Hole transport in tin niobium oxide (SnNb₂O₆) in R3 was studied in HSE06+SOC, where its thermopower S with 1e+18 carriers/cm³ at 600 K equals 749 μV K⁻¹, its thermopower S with 1e+19 carriers/cm³ at 600 K equals 551 μV K⁻¹, its thermopower S with 1e+20 carriers/cm³ at 600 K equals 351 μV K⁻¹ and its thermopower S with 1e+21 carriers/cm³ at 600 K equals 141 μV K⁻¹.

Within HSE06+SOC, free carriers (electrons) in strontium scandium aluminum oxide (Sr₂ScAlO₅) in Ima2 is found to have a thermopower S with 1e+18 carriers/cm³ at 600 K of -500 μV K⁻¹, a thermopower S with 1e+19 carriers/cm³ at 600 K of -304 μV K⁻¹ and a thermopower S with 1e+20 carriers/cm³ at 600 K of -129 μV K⁻¹.

Hole transport in zinc indium tin phosphide (ZnIn₂SnP₄) in I-42m was studied in r²SCAN+SOC, where its thermopower S with 1e+18 carriers/cm³ at 600 K equals 627 μV K⁻¹, its thermopower S with 1e+19 carriers/cm³ at 600 K equals 429 μV K⁻¹, its thermopower S with 1e+20 carriers/cm³ at 600 K equals 240 μV K⁻¹ and its thermopower S with 1e+21 carriers/cm³ at 600 K equals 87 μV K⁻¹.

Hole transport in weberite-type Na₂Te₂O₇ was studied in r²SCAN+SOC (remark: The holes are so heavy that they may hop rather than move in bands, which the calculation assumes), where its thermopower S with 1e+18 carriers/cm³ at 600 K equals 793 μV K⁻¹, its thermopower S with 1e+19 carriers/cm³ at 600 K equals 594 μV K⁻¹, its thermopower S with 1e+20 carriers/cm³ at 600 K equals 396 μV K⁻¹ and its thermopower S with 1e+21 carriers/cm³ at 600 K equals 194 μV K⁻¹.

Holes in BaCa2S3 in P-3m1 was studied in HSE06+SOC, where its thermopower S with 1e+18 carriers/cm³ at 600 K equals 619 μV K⁻¹, its thermopower S with 1e+19 carriers/cm³ at 600 K equals 423 μV K⁻¹, its thermopower S with 1e+20 carriers/cm³ at 600 K equals 241 μV K⁻¹ and its thermopower S with 1e+21 carriers/cm³ at 600 K equals 102 μV K⁻¹.

Within r²SCAN+SOC, electrons in Sb2TeSe2 in R3m (remark: The undoped crystal's own electrons and holes change the coefficient by 10 μV/K or more up to 10¹⁹ per cm³ at 600 K and up to 10¹⁹ at 900 K, and the second set's often at heavier doping and lower temperature too. Those values, of which some even have their sign reversed, hang on the gap, and on giving electrons and holes the same relaxation time. r2SCAN usually makes a gap too narrow. HSE06 gives these bands a gap of 0.32 eV) is found to have a thermopower S with 1e+18 carriers/cm³ at 600 K of -31 μV K⁻¹, a thermopower S with 1e+19 carriers/cm³ at 600 K of -202 μV K⁻¹ and a thermopower S with 1e+20 carriers/cm³ at 600 K of -111 μV K⁻¹.

Within HSE06+SOC, free carriers (electrons) in C₁₀H₂₄BrN₂NaO₅ in C2 is found to have a thermopower S with 1e+18 carriers/cm³ at 600 K of -675 μV K⁻¹, a thermopower S with 1e+19 carriers/cm³ at 600 K of -478 μV K⁻¹, a thermopower S with 1e+20 carriers/cm³ at 600 K of -288 μV K⁻¹ and a thermopower S with 1e+21 carriers/cm³ at 600 K of -132 μV K⁻¹.

Free carriers (electrons) in γ′-GaSe was studied in r²SCAN+SOC, where its thermopower S with 1e+18 carriers/cm³ at 600 K equals -478 μV K⁻¹, its thermopower S with 1e+19 carriers/cm³ at 600 K equals -299 μV K⁻¹, its thermopower S with 1e+20 carriers/cm³ at 600 K equals -162 μV K⁻¹ and its thermopower S with 1e+21 carriers/cm³ at 600 K equals -77 μV K⁻¹.

Holes in Sr3Ta2O8 in C2/c was studied in HSE06+SOC (remark: The holes are so heavy that they may hop rather than move in bands, which the calculation assumes), where its thermopower S with 1e+18 carriers/cm³ at 600 K equals 792 μV K⁻¹, its thermopower S with 1e+19 carriers/cm³ at 600 K equals 594 μV K⁻¹, its thermopower S with 1e+20 carriers/cm³ at 600 K equals 395 μV K⁻¹ and its thermopower S with 1e+21 carriers/cm³ at 600 K equals 194 μV K⁻¹.

Hole transport in calcium copper arsenide (CaCu₄As₂) in R-3m was studied in r²SCAN+SOC (remark: The undoped crystal's own electrons and holes change the coefficient by 10 μV/K or more up to 10²¹ per cm³ at 300 K, up to 10²¹ at 600 K and up to 10²¹ at 900 K, and the second set's often at heavier doping and lower temperature too. Those values, of which some even have their sign reversed, hang on the overlap, and on giving electrons and holes the same relaxation time. r2SCAN can close a real gap. HSE06 gives these bands no gap), where its thermopower S with 1e+18 carriers/cm³ at 600 K equals -18 μV K⁻¹, its thermopower S with 1e+19 carriers/cm³ at 600 K equals -18 μV K⁻¹, its thermopower S with 1e+20 carriers/cm³ at 600 K equals -19 μV K⁻¹ and its thermopower S with 1e+21 carriers/cm³ at 600 K equals -20 μV K⁻¹.

Hole transport in copper indium zirconium sulfide (CuInZrS₃) in Cmcm was studied in r²SCAN+SOC (remark: The undoped crystal's own electrons and holes change the coefficient by 10 μV/K or more up to 10¹⁸ per cm³ at 600 K and up to 10¹⁹ at 900 K, and the second set's often at heavier doping and lower temperature too. Those values hang on the gap, and on giving electrons and holes the same relaxation time. r2SCAN usually makes a gap too narrow. HSE06 gives these bands a gap of 1.14 eV), where its thermopower S with 1e+18 carriers/cm³ at 600 K equals 568 μV K⁻¹, its thermopower S with 1e+19 carriers/cm³ at 600 K equals 391 μV K⁻¹, its thermopower S with 1e+20 carriers/cm³ at 600 K equals 204 μV K⁻¹ and its thermopower S with 1e+21 carriers/cm³ at 600 K equals 78 μV K⁻¹.

Within r²SCAN+SOC, hole transport in Pb₂VO₂F₅ in P-1 is found to have a thermopower S with 1e+18 carriers/cm³ at 600 K of 727 μV K⁻¹, a thermopower S with 1e+19 carriers/cm³ at 600 K of 528 μV K⁻¹, a thermopower S with 1e+20 carriers/cm³ at 600 K of 331 μV K⁻¹ and a thermopower S with 1e+21 carriers/cm³ at 600 K of 138 μV K⁻¹.

Hole transport in Na₂TiOS₂ in P2₁/c was studied in HSE06+SOC, where its thermopower S with 1e+18 carriers/cm³ at 600 K equals 775 μV K⁻¹, its thermopower S with 1e+19 carriers/cm³ at 600 K equals 577 μV K⁻¹, its thermopower S with 1e+20 carriers/cm³ at 600 K equals 379 μV K⁻¹ and its thermopower S with 1e+21 carriers/cm³ at 600 K equals 188 μV K⁻¹.

Free carriers (electrons) in indium gallium oxide (In₃GaO₆) in Cmc2₁ was studied in r²SCAN+SOC, where its thermopower S with 1e+18 carriers/cm³ at 600 K equals -376 μV K⁻¹, its thermopower S with 1e+19 carriers/cm³ at 600 K equals -189 μV K⁻¹ and its thermopower S with 1e+20 carriers/cm³ at 600 K equals -59 μV K⁻¹.

Within r²SCAN+SOC, free carriers (electrons) in potassium tin sulfide (K₂Sn₂S₅) in C2/c is found to have a thermopower S with 1e+18 carriers/cm³ at 600 K of -616 μV K⁻¹, a thermopower S with 1e+19 carriers/cm³ at 600 K of -418 μV K⁻¹, a thermopower S with 1e+20 carriers/cm³ at 600 K of -229 μV K⁻¹ and a thermopower S with 1e+21 carriers/cm³ at 600 K of -77 μV K⁻¹.

Free carriers (electrons) in Sn₂IF₃ in Cmcm was studied in HSE06+SOC, where its thermopower S with 1e+18 carriers/cm³ at 600 K equals -656 μV K⁻¹, its thermopower S with 1e+19 carriers/cm³ at 600 K equals -459 μV K⁻¹, its thermopower S with 1e+20 carriers/cm³ at 600 K equals -272 μV K⁻¹ and its thermopower S with 1e+21 carriers/cm³ at 600 K equals -112 μV K⁻¹.

Hole transport in potassium palladium fluoride (K₂PdF₆) in P-3m1 was studied in HSE06+SOC (remark: The holes are so heavy that they may hop rather than move in bands, which the calculation assumes), where its thermopower S with 1e+18 carriers/cm³ at 600 K equals 837 μV K⁻¹, its thermopower S with 1e+19 carriers/cm³ at 600 K equals 639 μV K⁻¹, its thermopower S with 1e+20 carriers/cm³ at 600 K equals 440 μV K⁻¹ and its thermopower S with 1e+21 carriers/cm³ at 600 K equals 240 μV K⁻¹.

Within HSE06+SOC, free carriers (electrons) in Ca₄BiSbO in I4mm is found to have a thermopower S with 1e+18 carriers/cm³ at 600 K of -438 μV K⁻¹, a thermopower S with 1e+19 carriers/cm³ at 600 K of -246 μV K⁻¹ and a thermopower S with 1e+20 carriers/cm³ at 600 K of -100 μV K⁻¹.

Free carriers (electrons) in barium platinum fluoride (BaPtF) in R-3m was studied in HSE06+SOC, where its thermopower S with 1e+18 carriers/cm³ at 600 K equals -452 μV K⁻¹, its thermopower S with 1e+19 carriers/cm³ at 600 K equals -263 μV K⁻¹ and its thermopower S with 1e+20 carriers/cm³ at 600 K equals -101 μV K⁻¹.

Within r²SCAN+SOC, hole transport in NaIO₂F₂ in Cmcm is found to have a thermopower S with 1e+18 carriers/cm³ at 600 K of 843 μV K⁻¹, a thermopower S with 1e+19 carriers/cm³ at 600 K of 644 μV K⁻¹, a thermopower S with 1e+20 carriers/cm³ at 600 K of 446 μV K⁻¹ and a thermopower S with 1e+21 carriers/cm³ at 600 K of 245 μV K⁻¹.

Free carriers (electrons) in cubic ZrW₂O₈ in P2₁3 was studied in r²SCAN+SOC, where its thermopower S with 1e+18 carriers/cm³ at 600 K equals -761 μV K⁻¹, its thermopower S with 1e+19 carriers/cm³ at 600 K equals -562 μV K⁻¹, its thermopower S with 1e+20 carriers/cm³ at 600 K equals -363 μV K⁻¹ and its thermopower S with 1e+21 carriers/cm³ at 600 K equals -157 μV K⁻¹.

Within HSE06+SOC, hole transport in indium aluminum fluoride (In₂AlF₉) in P321 is found to have a thermopower S with 1e+18 carriers/cm³ at 600 K of 858 μV K⁻¹, a thermopower S with 1e+19 carriers/cm³ at 600 K of 659 μV K⁻¹, a thermopower S with 1e+20 carriers/cm³ at 600 K of 461 μV K⁻¹ and a thermopower S with 1e+21 carriers/cm³ at 600 K of 262 μV K⁻¹.

Within r²SCAN+SOC, electrons in AsSeI in P21/c is found to have a thermopower S with 1e+18 carriers/cm³ at 600 K of -630 μV K⁻¹, a thermopower S with 1e+19 carriers/cm³ at 600 K of -433 μV K⁻¹, a thermopower S with 1e+20 carriers/cm³ at 600 K of -244 μV K⁻¹ and a thermopower S with 1e+21 carriers/cm³ at 600 K of -91 μV K⁻¹.

Within HSE06+SOC, free carriers (electrons) in silver cadmium gallium telluride (AgCdGaTe₃) in Cm is found to have a thermopower S with 1e+18 carriers/cm³ at 600 K of -312 μV K⁻¹, a thermopower S with 1e+19 carriers/cm³ at 600 K of -162 μV K⁻¹ and a thermopower S with 1e+20 carriers/cm³ at 600 K of -114 μV K⁻¹.